First-principles data

With HSE06, we obtain for interstitial O in amorphous In-Ga-Zn oxide (In:Ga:Zn = 5:1:6) (Fermi level at the conduction band minimum, against ½O2) (remark: a learned potential made the glass; not checked against measurements, and a related check on crystals missed) a site-to-site variation (standard deviation) of ΔH_f for the defect with charge 0 of 0.29 eV and a site-to-site variation (standard deviation) of ΔH_f for the defect with charge -2 of 0.33 eV.
With HSE06, we obtain for V_O in amorphous In-Zn-O (In:Zn = 5:1 at. ratio) (electron chemical potential at the CBM, ½O2 as the reservoir) (remark: a learned potential made the glass; not checked against measurements) a site-to-site variation (standard deviation) of ΔH_f for the defect with charge +2 of 0.67 eV.
Calculations on V_O defect in amorphous In-Ga-Zn oxide, In/Ga/Zn = 1/2/1 (electron chemical potential at the CBM, ½O2 as the reservoir) with HSE06 (remark: a learned potential made the glass; not checked against measurements) yield a site-to-site variation (standard deviation) of ΔH_f for the defect with charge +2 of 0.76 eV and a site-to-site variation (standard deviation) of ΔH_f for the defect with charge 0 of 0.30 eV.
Calculations on the F_O defect in a-In-Zn-O (In/Zn = 1/5) (E_F = CBM, chemical-potential references ½F2, ½O2) with HSE06 (remark: a learned potential made the glass; not checked against measurements) yield a site-to-site variation (standard deviation) of ΔH_f for the defect with charge +1 of 0.34 eV.
Calculations on fluorine incorporated in place of oxygen in an amorphous oxide of In, Ga and Zn in the atomic ratio 2:1:2 (E_F = CBM, chemical-potential references ½F2, ½O2) with HSE06 (remark: a learned potential made the glass; not checked against measurements; some sites trap no further electrons) yield a site-to-site variation (standard deviation) of ΔH_f for the defect with charge +1 of 0.33 eV.
Calculations on Cl at an interstitial site in amorphous In-Ga-Zn oxide (In:Ga:Zn = 3:2:1 at. ratio) (electron chemical potential at the CBM, ½Cl2 as the reservoir) with HSE06 (remark: a learned potential made the glass; not checked against measurements) yield a site-to-site variation (standard deviation) of ΔH_f for the defect with charge -1 of 0.45 eV.
With HSE06 (relaxed in HSE06), we obtain for oxygen interstitial in low-density a-InGaZnO4 with a density of 5.53 g cm⁻³ (electron chemical potential at the CBM, ½O2 as the reservoir) (remark: a learned potential made the glass; not checked against measurements, and a related check on crystals missed) a site-to-site variation (standard deviation) of ΔH_f for the defect with charge 0 of 0.26 eV, a site-to-site variation (standard deviation) of ΔH_f for the defect with charge -1 of 0.32 eV and a site-to-site variation (standard deviation) of ΔH_f for the defect with charge -2 of 0.42 eV.
With DD-PBE0, we obtain for Cl at an interstitial site in amorphous In-Ga-Zn oxide (In:Ga:Zn = 4:2:3 at. ratio) (electron chemical potential at the CBM, ½Cl2 as the reservoir) (remark: a learned potential made the glass; not checked against measurements) a site-to-site variation (standard deviation) of ΔH_f for the defect with charge -1 of 0.48 eV.
With HSE06, we obtain for V_O defect in amorphous In-Ga-Zn oxide, In/Ga/Zn = 3/1/2 (electron chemical potential at the CBM, ½O2 as the reservoir) (remark: a learned potential made the glass; not checked against measurements) a site-to-site variation (standard deviation) of ΔH_f for the defect with charge +2 of 0.60 eV.
Calculations on interstitial oxygen in amorphous indium zinc oxide (In:Zn = 1:3) (electron chemical potential at the CBM, ½O2 as the reservoir) with HSE06 (remark: a learned potential made the glass; not checked against measurements, and a related check on crystals missed) yield a site-to-site variation (standard deviation) of ΔH_f for the defect with charge 0 of 0.13 eV and a site-to-site variation (standard deviation) of ΔH_f for the defect with charge -2 of 0.26 eV.
With DD-PBE0, we obtain for interstitial hydrogen in amorphous indium gallium oxide (In:Ga = 1:5) (electron chemical potential at the CBM, ½H2 as the reservoir) (remark: a learned potential made the glass; not checked against measurements; some of its traps are shallow in r2SCAN, and may ionise in a larger cell) a site-to-site variation (standard deviation) of ΔH_f for the defect with charge -1 of 0.35 eV.
With HSE06 (relaxed in HSE06), we obtain for an O vacancy holding one H in amorphous In-Ga-Zn oxide (In:Ga:Zn = 1:4:1) (Fermi level at the conduction band minimum, against ½O2 and ½H2) (remark: a learned potential made the glass; not checked against measurements; some of its traps are shallow in r2SCAN, and may ionise in a larger cell) a site-to-site variation (standard deviation) of ΔH_f for the defect with charge -1 of 0.41 eV.
Calculations on nitrogen incorporated in place of oxygen in an amorphous oxide of In, Ga and Zn in the atomic ratio 2:2:1 (E_F = CBM, chemical-potential references ½N2, ½O2) with r²SCAN (remark: a learned potential made the glass; not checked against measurements, and a related check on crystals missed) yield a site-to-site variation (standard deviation) of ΔH_f for the defect with charge +1 of 0.37 eV and a site-to-site variation (standard deviation) of ΔH_f for the defect with charge -1 of 0.31 eV.
Calculations on an O vacancy holding one H in amorphous In-Zn oxide (In:Zn = 2:1) (E_F = CBM, chemical-potential references ½O2, ½H2) with DD-PBE0 (remark: a learned potential made the glass; not checked against measurements) yield a site-to-site variation (standard deviation) of ΔH_f for the defect with charge +1 of 0.26 eV.
With r²SCAN, we obtain for a V_O filled by two H in amorphous In-Ga-O, In:Ga = 3:1 (E_F = CBM, chemical-potential references ½O2, ½H2) (remark: a learned potential made the glass; not checked against measurements) a site-to-site variation (standard deviation) of ΔH_f for the defect with charge +2 of 0.51 eV and a site-to-site variation (standard deviation) of ΔH_f for the defect with charge 0 of 0.31 eV.
With HSE06 (relaxed in HSE06), we obtain for interstitial oxygen in amorphous indium zinc oxide (In:Zn = 1:2) (electron chemical potential at the CBM, ½O2 as the reservoir) (remark: a learned potential made the glass; not checked against measurements, and a related check on crystals missed) a site-to-site variation (standard deviation) of ΔH_f for the defect with charge 0 of 0.20 eV, a site-to-site variation (standard deviation) of ΔH_f for the defect with charge -1 of 0.29 eV and a site-to-site variation (standard deviation) of ΔH_f for the defect with charge -2 of 0.44 eV.
Calculations on interstitial F in amorphous In-Ga-Zn oxide (In:Ga:Zn = 4:1:1) (Fermi level at the conduction band minimum, against ½F2) with DD-PBE0 (remark: a learned potential made the glass; not checked against measurements) yield a site-to-site variation (standard deviation) of ΔH_f for the defect with charge -1 of 0.24 eV.
Calculations on nitrogen incorporated in place of oxygen in an amorphous oxide of In, Ga and Zn in the atomic ratio 1:3:2 (E_F = CBM, chemical-potential references ½N2, ½O2) with r²SCAN (remark: a learned potential made the glass; not checked against measurements, and a related check on crystals missed; a single hole may be bound too weakly) yield a site-to-site variation (standard deviation) of ΔH_f for the defect with charge 0 of 0.20 eV.
Calculations on interstitial H in amorphous In-Ga oxide (In:Ga = 1:1) (Fermi level at the conduction band minimum, against ½H2) with r²SCAN (remark: a learned potential made the glass; not checked against measurements; some of its traps are shallow in r2SCAN, and may ionise in a larger cell) yield a site-to-site variation (standard deviation) of ΔH_f for the defect with charge -1 of 0.40 eV.
With HSE06 (relaxed in HSE06), we obtain for an O vacancy holding one H in amorphous In-Sn-Zn oxide (In:Sn:Zn = 3:1:2) (Fermi level at the conduction band minimum, against ½O2 and ½H2) (remark: a learned potential made the glass; not checked against measurements; some of its traps are shallow in r2SCAN, and may ionise in a larger cell) a site-to-site variation (standard deviation) of ΔH_f for the defect with charge -1 of 0.84 eV.
With r²SCAN, we obtain for V_O containing one H in a-In2O3 (E_F = CBM, chemical-potential references ½O2, ½H2) (remark: a learned potential made the glass; not checked against measurements) a site-to-site variation (standard deviation) of ΔH_f for the defect with charge +1 of 0.31 eV.
Calculations on V_O defect in amorphous In-Ga-Zn oxide, In/Ga/Zn = 1/1/2 (electron chemical potential at the CBM, ½O2 as the reservoir) with HSE06 (remark: a learned potential made the glass; not checked against measurements; some of its traps are shallow in r2SCAN, and may ionise in a larger cell) yield a site-to-site variation (standard deviation) of ΔH_f for the defect with charge 0 of 0.41 eV.
With HSE06 (relaxed in HSE06), we obtain for an O vacancy holding one H in amorphous In-Ga oxide (In:Ga = 2:1) (E_F = CBM, chemical-potential references ½O2, ½H2) (remark: a learned potential made the glass; not checked against measurements; some of its traps are shallow in r2SCAN, and may ionise in a larger cell) a site-to-site variation (standard deviation) of ΔH_f for the defect with charge -1 of 0.47 eV.
Calculations on H at an interstitial site in amorphous In-Ga-Zn oxide (In:Ga:Zn = 2:1:3 at. ratio) (electron chemical potential at the CBM, ½H2 as the reservoir) with HSE06 (remark: a learned potential made the glass; not checked against measurements; some of its traps are shallow in r2SCAN, and may ionise in a larger cell) yield a site-to-site variation (standard deviation) of ΔH_f for the defect with charge -1 of 0.42 eV.
Calculations on the chlorine-on-oxygen substitutional defect in Ga2O3 (amorphous) (E_F = CBM, chemical-potential references ½Cl2, ½O2) with HISS (remark: a learned potential made the glass; not checked against measurements) yield a site-to-site variation (standard deviation) of ΔH_f for the defect with charge +1 of 0.55 eV and a site-to-site variation (standard deviation) of ΔH_f for the defect with charge -1 of 0.70 eV.
With HISS, we obtain for H at an interstitial site in amorphous In-Ga-Zn oxide (In:Ga:Zn = 2:3:1 at. ratio) (electron chemical potential at the CBM, ½H2 as the reservoir) (remark: a learned potential made the glass; not checked against measurements) a site-to-site variation (standard deviation) of ΔH_f for the defect with charge +1 of 0.24 eV and an RMS deviation of the formation energy from its site average (q = -1, q = -1 limited to hydride configurations) of 0.43 eV.
Calculations on interstitial oxygen in amorphous gallium zinc oxide (Ga:Zn = 1:5) (electron chemical potential at the CBM, ½O2 as the reservoir) with HISS (remark: a learned potential made the glass; not checked against measurements, and a related check on crystals missed) yield a site-to-site variation (standard deviation) of ΔH_f for the defect with charge 0 of 0.15 eV and a site-to-site variation (standard deviation) of ΔH_f for the defect with charge -2 of 0.22 eV.
With HSE06, we obtain for an O vacancy holding one H in amorphous Ga-Zn oxide (Ga:Zn = 1:2) (E_F = CBM, chemical-potential references ½O2, ½H2) (remark: a learned potential made the glass; not checked against measurements) a site-to-site variation (standard deviation) of ΔH_f for the defect with charge +1 of 0.34 eV.
Calculations on an O vacancy holding one H in amorphous In-Ga oxide (In:Ga = 1:2) (E_F = CBM, chemical-potential references ½O2, ½H2) with HSE06 (relaxed in HSE06) (remark: a learned potential made the glass; not checked against measurements) yield a site-to-site variation (standard deviation) of ΔH_f for the defect with charge +1 of 0.36 eV.
Calculations on F at an interstitial site in amorphous In-Ga-Zn oxide (In:Ga:Zn = 3:1:1 at. ratio) (electron chemical potential at the CBM, ½F2 as the reservoir) with DD-PBE0 (remark: a learned potential made the glass; not checked against measurements) yield a site-to-site variation (standard deviation) of ΔH_f for the defect with charge -1 of 0.25 eV.
Calculations on chlorine incorporated in place of oxygen in an amorphous oxide of In, Ga and Zn in the atomic ratio 2:1:1 (E_F = CBM, chemical-potential references ½Cl2, ½O2) with r²SCAN (remark: a learned potential made the glass; not checked against measurements; some of its traps are shallow in r2SCAN, and may ionise in a larger cell) yield a site-to-site variation (standard deviation) of ΔH_f for the defect with charge -1 of 0.57 eV.
With HSE06 (relaxed in HSE06), we obtain for Cl at an interstitial site in amorphous In-Ga-Zn oxide (In:Ga:Zn = 10:1:1 at. ratio) (electron chemical potential at the CBM, ½Cl2 as the reservoir) (remark: a learned potential made the glass; not checked against measurements) a site-to-site variation (standard deviation) of ΔH_f for the defect with charge -1 of 0.52 eV.